Calculated properties

rMS-RPBEl predicts that Pt2Si3 (P63/mmc) has an electronic density of states near the Fermi level (within about 0.2 eV) of 0.274 states/eV per atom. GGA-PBEsol predicts that Ti<sub>3</sub>Si<sub>4</sub> (I4/mmm) has an electronic density of states near the Fermi level (within about 0.2 eV) of 0.934 states/eV per atom. sX-LDA gives SrPb<sub>2</sub>Bi (P4/mmm) ((110) biaxial strain, ε = +0.8%) (remark: doubtful) an electronic density of states near the Fermi level (within about 0.2 eV) of 0.515 states/eV per atom. vdW-DF predicts that Y<sub>2</sub>PdSn (Amm2) has an electronic density of states near the Fermi level (within about 0.2 eV) of 0.581 states/eV per atom and a Fermi-surface average of v<sub>F</sub> of 3.256 10⁵ m/s. BEEF-vdW predicts that NiSn (Cmcm) has an electronic density of states near the Fermi level (within about 0.2 eV) of 0.513 states/eV per atom and a Fermi-surface average of v<sub>F</sub> of 6.014 10⁵ m/s. GGA-PBEsol gives CaScZn<sub>4</sub> (F-43m) (lattice parameters set to CaYZn<sub>4</sub> values) an electronic density of states near the Fermi level (within about 0.2 eV) of 0.522 states/eV per atom, a polarization-averaged intraband plasma energy of 4.567 eV and a direction-averaged resistivity scaling figure of merit (ρ<sub>0λ</sub>) of 13.36 10⁻¹⁶ Ω m². HSE06 hybrid DFT predicts that AgTaW2Mo4 (P4/mmm) has an electronic density of states near the Fermi level (within about 0.2 eV) of 0.497 states/eV per atom. AM05 gives HfNbN2 (P-3m1) (on the lattice of HfZrN2) an electronic density of states near the Fermi level (within about 0.2 eV) of 0.250 states/eV per atom. HSE06 hybrid DFT gives ZrRu2Sb (P4/mmm) an electronic density of states near the Fermi level (within about 0.2 eV) of 0.248 states/eV per atom and a Fermi-surface average of v<sub>F</sub> of 5.833 10⁵ m/s. DFT-LDA gives LaAuSn (P6<sub>3</sub>mc) ((0001) biaxial strain, ε = -1%) (remark: doubtful: the average over energy may be far from the value at the Fermi level itself, and can even change the other way) an electronic density of states near the Fermi level (within about 0.2 eV) of 0.353 states/eV per atom. GGA-PBEsol gives ordered Ge<sub>0.75</sub>Sn<sub>0.25</sub> (P3m1) an electronic density of states near the Fermi level (within about 0.2 eV) of 0.097 states/eV per atom. MS2 predicts that Ti<sub>3</sub>TaO (Pm-3m) has an electronic density of states near the Fermi level (within about 0.2 eV) of 0.551 states/eV per atom.